{"compound": "missing O atom with added Cl near the SiO₂/Si(001) interface (model 2)", "system": "0.8 angstroms inside the silicon from interface 1", "method": "HISS", "remark": "one site in one model; the passivant doesn't stay bonded at the defect; not checked against measurements", "binding energy relative to an isolated Cl atom with the Fermi level at the Si conduction band minimum (positive = bound) [eV]": 2.10}
{"compound": "gaseous BMe2(OCH2CF3)", "system": "name: dimethyl(2,2,2-trifluoroethoxy)borane", "method": "binary-encounter-Bethe (BEB) theory on G0W0 levels//ωB97X-D3(BJ)", "remark": "not checked against measurements", "total cross section for ionization by electron impact at 12 eV [Å²]": 0.0651, "total cross section for ionization by electron impact at 15 eV [Å²]": 0.850, "total cross section for ionization by electron impact at 20 eV [Å²]": 3.83, "total cross section for ionization by electron impact at 30 eV [Å²]": 9.25, "total cross section for ionization by electron impact at 50 eV [Å²]": 14.5, "total cross section for ionization by electron impact at 70 eV [Å²]": 16.3}
{"compound": "bare Al(111) surface", "system": "band of the symmetric Al-Mo stretch of Mo bonded to four Al and four Cl (mixed with the motion of the slab's own bonds; Al-Cl stretch of Cl bonded to Al and Mo; one mode per cell) at the reacting site before the step MoCl4* → MoCl3* + Cl* (earlier: MoCl5 dissociates at its bond to Cl), cell area 1.1 nm²", "method": "rev-vdW-DF2", "mean internuclear distance r of the bonds taking part in the stretch [Å]": 2.587}
{"compound": "aqueous cleavage of the Si-Si bond of SiH(OSiH3)(SiH3)-SiH3 (a cluster model of silicon's native oxide) by acid hydrolysis with H3O⁺", "system": "3 extra explicit H2O, [etchant] = 1 M, direct route, no adduct", "method": "DLPNO-CCSD(T)/CBS//B3LYP-D4 plus ωB97M-V/SMD solvation", "remark": "this method missed its lab check; probably too high, as the hydronium must stay beside the bond", "G_rel of the reactant complex (RC) at 25 °C, with the infinitely separated reactants set to zero [kJ/mol]": 44.2, "G(TS) − G(separated reactants) at 25 °C for forming Si-O, breaking Si-Si and transferring 2 H [kJ/mol]": 180.2, "free energy of the product complex with respect to the isolated reactants at 25 °C [kJ/mol]": -43.5}
{"compound": "TiN(111) where the next N layer is entirely NH", "system": "reaction N-H* + TiF4 → N-TiF3* + HF (first ligand exchange), 0.93 nm² surface cell", "method": "r²SCAN+rVV10", "remark": "the saddle covers only a later part of the step", "net Bader charge of the reacting Ti atom at the saddle point [e]": 2.30, "net Bader charge of the reacting F atom at the saddle point [e]": -0.77}
{"compound": "H-covered diamond(001)-2×1", "system": "neutral Si atom on C's site, 1.01 nm² cell", "method": "r²SCAN+rVV10", "Bader charge of the Si atom in the top atomic layer [e]": 2.84, "q_Bader(Si), second atomic layer [e]": 2.95, "Bader charge of the Si atom (in the third atomic layer (between the dimer rows)) [e]": 3.04, "Bader charge of the Si atom (in the third atomic layer (under a dimer row)) [e]": 3.05, "Bader charge of the Si atom (in the fourth atomic layer (between the dimer rows)) [e]": 3.04, "Bader charge of the Si atom (in the fourth atomic layer (under a dimer row)) [e]": 3.08}
{"compound": "GaN (gallium nitride)", "system": "(B_Ga–Liᵢ) defect complex, charge +1, Cs symmetry, local vibrational mode: the 3rd highest of 9, in a phonon gap", "method": "r2SCAN", "fractional contribution to the kinetic energy of the mode from one nitrogen atom located 2.04 Å from the defect lithium": 0.02}
{"compound": "one V atom on suspended single-layer 1H-WS₂ with one O substituting for S on the upper side", "method": "r²SCAN+rVV10", "remark": "this method missed its lab check", "binding energy at the most stable site, relative to the free atom (positive = bound) [eV]": 2.12, "transition-state energy for penetration relative to the free atom [eV]": 1.35, "adsorption energy at the most stable site relative to bulk V, negative if more stable than the bulk [eV]": 2.79, "E_f of the penetration transition state (μ_V = bulk V) [eV]": 6.27, "energy relative to an adatom on the pristine sheet at its deepest site [eV]": -0.18, "transition-state energy of through-layer migration, adatom on the pristine layer as reference [eV]": 3.30}
{"compound": "zinc adatom on zinc-precovered rhodium (111) (15.9 × 10¹⁴ preadsorbed atoms/cm²)", "system": "surface cell area 1.57 nm²", "method": "optB88-vdW//rev-vdW-DF2", "remark": "the same calculation in rev-vdW-DF2 missed its lab check on clean surfaces; the clean surface's cell may differ in width", "shift in adsorption energy vs. the clean surface (positive if weaker) [eV]": 1.23}
{"compound": "wurtzite zinc oxide", "system": "technetium substitutional on zinc, charge +3, spin 1, about C3v symmetry, nucleus: Zn with 4 O at 1.90 to 2.24 Å, 3.11 Å from the atom with the most spin, mean of 3 alike", "method": "DD-PBE0 on HSE06 geometries", "remark": "the isotropic part lacks core polarization", "isotropic hyperfine coupling constant of ⁶⁷Zn [MHz]": 6.99, "axial component (A∥ − A_iso)/2 of the ⁶⁷Zn hyperfine tensor [MHz]": 0.38}
{"compound": "the reaction Ni(iPr-amd)2* → Ni(CH3CH(CH3)NC(CH3)NC(CH3)CH3)(iPr-amd)* + H* on Al/Ni-terminated NiAl(110) precovered with 8.5 H per nm²", "system": "1.64 nm² cell, iPr-amd: N,N'-diisopropylacetamidinate", "method": "harmonic transition-state theory on rev-vdW-DF2", "remark": "this method missed its lab check on clean surfaces' barriers; the barrier may be far too high, as the path may not begin at the reactant's lowest pose; the surface itself rearranges; may be too fast, as any rise to the separated fragments isn't counted", "200 °C forward rate constant, log10(k/s⁻¹)": 7.0, "300 °C forward rate constant, log10(k/s⁻¹)": 8.2, "400 °C forward rate constant, log10(k/s⁻¹)": 9.0}
{"compound": "RhSi (rhodium silicide)", "space_group": "Pnma, No. 62", "system": "vacancy-mediated potassium diffusion, substitutional on the Si site, paired with a Si vacancy, b < a < c setting", "method": "PBEsol on r²SCAN geometries", "remark": "not checked against measurements; the host rearranges differently round the pair and the lone vacancy", "solute–vacancy binding enthalpy at 0 K (positive when the pair is bound) [eV]": 1.51}
{"compound": "dissociation step *RuCl₂(CO)₃ → *RuCl₂(CO)₂ + *CO on Si/Ru(0001) with 11.8 Si atoms per nm² already on the surface", "system": "surface cell area 1.02 nm²", "method": "harmonic transition-state theory on r²SCAN+rVV10//rev-vdW-DF2", "remark": "the same calculation in rev-vdW-DF2 missed its lab check on clean surfaces' barriers; the layer has a lower arrangement that the search missed; the barrier may be too high, as the path starts above the reactants' lowest state; the surface itself rearranges; the layer rearranges into a lower form than its reference; may be too fast, as any rise to the separated fragments isn't counted", "log10 γ at 300 °C, γ = reaction probability per gas-surface collision": 0.0}
{"compound": "N-on-O substitution near the SiO₂/polar GaN interfaces", "system": "depth 1.3 Å in a-SiO₂ from interface 1 with the Ga face (0001) of GaN, site with 1 Ga and 1 Si neighbours", "method": "HSE06", "remark": "one site in one model; includes a wider rearrangement of the stack; not converged with the cell's size; this method missed its lab check", "defect effective U parameter centered on charge state +2 [eV]": -0.73}
{"compound": "SnSSe-over-HfSe₂ heterostructure (S-Sn-Se upward) with a top-layer displacement of 5/6 along the long cell diagonal relative to AbC CaB stacking", "system": "strain-matched to a common lattice, stacking letters run upward with anion sites capitalized, AbC AbC falls at 1/3", "method": "r²SCAN+rVV10", "remark": "not checked against measurements", "stacking energy relative to AbC AbC [meV per unit cell]": 56.75, "interlayer gap Δz between the interfacial atomic planes [Å]": 3.484, "out-of-plane potential difference (top minus bottom, in vacuum) [mV]": 325.2}
{"compound": "amorphous-phase CaMgSi₂O₆", "system": "reaction Mg-O + NH3 → Mg-NH2 + H-O of one molecule with one Mg-O bond, magnesium–oxygen bond of 1.96 Å taken as representative, attacked magnesium with 4 O neighbours, leaving oxygen bonded to 1 Si, 1 Mg and 1 Ca at 104° and 127° to the bond", "method": "PBE0-D3(BJ) on r²SCAN+rVV10 geometries", "remark": "not checked against measurements; a learned potential made the glass; other bonds change too; the search is unsure in glasses with a metal", "reactant complex energy with respect to the isolated molecule and the empty glass [eV]": 0.02}
{"compound": "an O vacancy near the interface of GeO2 on Ge(111)", "system": "0.6 Å into the amorphous GeO2 from interface 1, at a site bonded to 2 Ge", "method": "HSE06", "remark": "one site in one model; one charge is only metastable; this method missed its lab check", "trap energy E_T − E_V for the 0/-1 transition, with respect to the a-GeO₂ valence band [eV]": 4.36, "E_CBM(a-GeO₂) − ε(0/-1) [eV]": 0.82, "defect level (-1/-2) above E_V of germanium [eV]": 1.09, "E_C − E_t (-1/-2, Ge) [eV]": -0.43, "trap energy E_T − E_V for the -1/-2 transition, with respect to the a-GeO₂ valence band [eV]": 4.41, "E_CBM(a-GeO₂) − ε(-1/-2) [eV]": 0.78}
{"compound": "bare Mo(110) surface", "system": "one impact of a neutral 50 eV Ar atom, incidence angle 55° from the surface normal, impact parameters 1.28 and 1.59 Å to two top-layer Mo atoms, slab at 0 K, depth measured from the topmost host atom, positive inward", "method": "r²SCAN molecular dynamics", "remark": "one trajectory, not a mean", "projectile nearest-neighbour distance after 26 fs [Å]": 2.11, "projectile nearest-neighbour distance after 30.4 fs [Å]": 1.71, "projectile nearest-neighbour distance after 33.3 fs [Å]": 1.63, "projectile nearest-neighbour distance after 44.8 fs [Å]": 1.99, "projectile nearest-neighbour distance after 63.6 fs [Å]": 2.31, "projectile nearest-neighbour distance after 86.5 fs [Å]": 3.40}
{"compound": "p(2×2)-reconstructed clean Si(100) with buckled dimers", "system": "one impact of a neutral 50 eV Xe atom, incidence: normal, aim offset: 0.1 Å from the highest Si, impact parameters: 0.10 Å (Si, top) and 1.82 Å (Si, 1.4 Å below top), slab: 0 K, depth origin: highest host atom (negative = above)", "method": "r²SCAN molecular dynamics", "remark": "one trajectory, not a mean", "total kinetic energy of the slab atoms after 1.3 fs [eV]": 0.00, "total kinetic energy of the slab atoms after 8.9 fs [eV]": 0.00, "total kinetic energy of the slab atoms after 16.5 fs [eV]": 0.02, "total kinetic energy of the slab atoms after 24.2 fs [eV]": 0.27, "total kinetic energy of the slab atoms after 32.2 fs [eV]": 4.33, "total kinetic energy of the slab atoms after 34 fs [eV]": 7.10}
{"compound": "B_Si at the coincidence-site-lattice interface between Si-terminated CoSi₂(111) and N-terminated wurtzite AlN(0001̄)", "system": "Γ = 1/1.10 atoms/nm², 9:13 interface supercell, twisted by 13.9°, AlN lattice strained 0.7% and 0.7%", "method": "r2SCAN", "remark": "this method missed its lab check; an idealized interface, with no sites tried inside the AlN; the conductor would break within itself first", "Δ(2γ_int) per solute atom in the Rice-Wang model, solute on the CoSi₂ fracture surface (negative = embrittling) [eV]": 0.86, "change in work of separation per unit area, solute on the CoSi₂ fracture surface [J m⁻²]": 0.13}
{"compound": "H-terminated Ge(111) (one H per surface Ge atom)", "system": "etch step (*Ge)GeHCl2 → *GeCl + GeHCl(g) (GeHCl leaving), 1.25 nm² surface cell", "method": "HSE06-D3(BJ)//r²SCAN+rVV10", "remark": "r2SCAN+rVV10 missed its lab check on barriers; a lower path may exist; the saddle may be that of another motion", "activation barrier [eV]": 1.44, "reverse activation energy from an intermediate [eV]": 0.42, "effective activation energy E_a,eff (largest rise from any state to any subsequent state, desorption included) [eV]": 1.88}
{"compound": "Ge–O scission in GeH₃-OH(aq) by F⁻(aq)", "system": "3 additional explicit water molecules, 1 M etchant, associative mechanism", "method": "ωB97M-V/C-PCM//B3LYP-D4", "remark": "this method missed its lab check", "free energy of the product complex with respect to the isolated reactants at 25 °C [kJ/mol]": 95.1}
{"compound": "amorphous In-Ga-Zn-O (In:Ga:Zn = 2:1:2)", "system": "Ga atom (bonded to 4 O; 3.82 Å from the defect) at interstitial H (charge -1; as a hydroxyl; nearest metals Zn at 2.4 Å, In at 2.5 Å, Zn at 2.7 Å, In at 2.9 Å and In at 3.0 Å)", "method": "LAK on r²SCAN geometries", "remark": "such values missed their lab check; a learned potential made the glass; it may ionize in a larger cell; metals trap two of the electrons, and in HSE06 such forms are almost never as stable as charge +1", "gallium-71 quadrupolar coupling C_Q [MHz]": 17.2}
{"compound": "amorphous oxide of In and Ga in the atomic ratio 1:2", "system": "Ga atom (bonded to 4 O at 1.80 to 1.94 Å) (the higher in coupling of 2 such), no defects, quench #3", "method": "r2SCAN", "remark": "such values missed their lab check; a learned potential made the glass", "gallium-71 quadrupolar coupling C_Q [MHz]": 22.4, "EFG asymmetry parameter η": 0.69}
{"compound": "vacancy-compensated Y-doped Pca2₁ HfO₂ (Y on 6.25% of cation sites, vacancies on 1.56% of O sites) with the dopants filling adjacent cation planes normal to b in turn", "system": "fully relaxed Hf₃₀Y₂O₆₃ supercell, single-domain, x_1 along the long axis and x_3 along P, with P referenced to fluorite", "method": "r2SCAN", "remark": "not checked against measurements", "elastic modulus C44 [GPa]": 91, "elastic modulus C55 [GPa]": 80, "elastic modulus C66 [GPa]": 122}
{"compound": "β-Ga₂O₃ (010) surface without adsorbates", "system": "N atom (in C6H18HfN3; bonded to 2 C and Hf, and to Ga of the surface; one of 2 alike) of the adsorbed product of the step Hf(NMe2)4 → Hf(NMe2)3* + NMe2*, θ = 0.73 nm⁻²", "method": "r²SCAN+rVV10", "remark": "the surface is metastable, as it has a lower form; the product may have lower forms", "r(N-C) [Å]": 1.48, "r(N-Hf) [Å]": 2.27, "interatomic distance of the N-Ga bond (adsorbate to substrate) [Å]": 1.96, "vertical offset Δz from the highest non-H atom of the pre-adsorption surface [Å]": 1.7}
{"compound": "Ga vacancy in the interface region of an Al₂O₃ overlayer on Ga-terminated GaAs(001)", "system": "9.0 Å into the GaAs from interface 2, the lower cation-terminated (001) face of GaAs against Al2O3, at a site bonded to 4 As", "method": "HSE06", "remark": "one site in one model; this method missed its lab check; includes rebonding", "vertical CTL from q = -2 to q = -3 with respect to the GaAs VBM [eV]": 1.04, "reorganization energy in the final charge state, q = -2 → -3 [eV]": 0.30, "vertical CTL from q = -3 to q = -2 with respect to the GaAs VBM [eV]": 0.59, "reorganization energy in the final charge state, q = -3 → -2 [eV]": 0.15, "ΔQ (-2/-3) [amu^½ Å]": 4.9}
{"compound": "Ti_Ga defect near the interface between amorphous Al₂O₃ and the amorphous InGa₃Zn₂O₈ beneath it", "system": "0.4 Å into the amorphous InGa3Zn2O8 from interface 1, at a site bonded to 4 O, Fermi level at the VBM of amorphous InGa3Zn2O8, against hcp Ti and α-Ga", "method": "r2SCAN", "remark": "one site in one model; not checked against measurements", "E^f (q = +1) [eV]": -5.36}
{"compound": "Ag (silver)", "space_group": "Fm3̄m, No. 225", "system": "Ca_Ag", "method": "optB86b-vdW on r²SCAN geometries", "remark": "not checked against measurements", "solution energy of Ca relative to bulk Ca [eV]": -0.73}
{"compound": "Co(CO)₃(NO)_ad → Co(CO)₃_ad + NO_ad on N-precovered CoSi₂(111) (Si-term., 5.4 N_ad/nm²)", "system": "surface cell area 1.12 nm²", "method": "rev-vdW-DF2", "remark": "this method missed its lab check on clean surfaces' barriers; the surface itself rearranges; the layer rearranges into a higher form than its reference, and a lower one may exist; the layer has a lower arrangement that the search missed; the barrier may be too high, as the path starts above the reactants' lowest state; the saddle has no imaginary mode on a rigid slab; may include a further rebuilding of the surface; the layer is metastable", "activation energy (E_a) relative to the adsorbed reactant state [eV]": 0.66}
{"compound": "amorphous InGaZnO₄ with a surface OH density of 6.9 nm⁻²", "system": "band of the symmetric Al-C stretch of CH3 bonded to Al (mixed with the rock of CH3 bonded to Al; one mode per cell) at the reacting site after the step O-H* + AlMe3 → O-AlMe2* + CH4, cell area 1.2 nm²", "method": "r²SCAN+rVV10", "remark": "such values missed their lab check in r2SCAN+rVV10; one small patch, and a learned potential made the glass; the product may have lower forms", "ω_harm [cm^-1]": 593}
{"compound": "reaction Al(CH3CH(CH2)CH3)* → Al* + CH3CH(CH2)CH3* on Al-terminated D023-ZrAl3(110)", "method": "harmonic transition-state theory on RPBE//rev-vdW-DF2", "200 °C forward rate constant, log10(k/s⁻¹)": 3.8, "300 °C forward rate constant, log10(k/s⁻¹)": 5.3, "400 °C forward rate constant, log10(k/s⁻¹)": 6.4, "base-10 logarithm of the per-site reverse rate constant in s⁻¹ at 300 °C and unit coverages": 5.9}